Simulation summary

With WC, we obtain for ScInGaAlO6 (R3) (remark: doubtful: it includes the strain energy of another functional's geometry) an energy of mixing from ScIn2AlO6 and ScGa2AlO6 in the R3 structure of 16.52 meV/atom.